First-principles data

rVV10 gives a 2D sheet of ordered Cd0.5Hg0.5Te in P21/c (layer count 3) a direction-averaged hole mass m_h (harmonic mean) of 0.256 m₀.
GLLB-SC predicts that Br6CaPb2 in C2/m has a direction-averaged hole mass m_h (harmonic mean) of 1.830 m₀.